Computed values

Phosphorus on the molybdenum sublattice at the γus configuration for (110) slip by 1/2[1-11] in Mo (No. 229) was studied in PBEsol on r²SCAN geometries (remark: not checked against measurements; the reference site may not be converged), where its E_seg at the site nearest the fault plane, negative for binding equals -0.922 eV.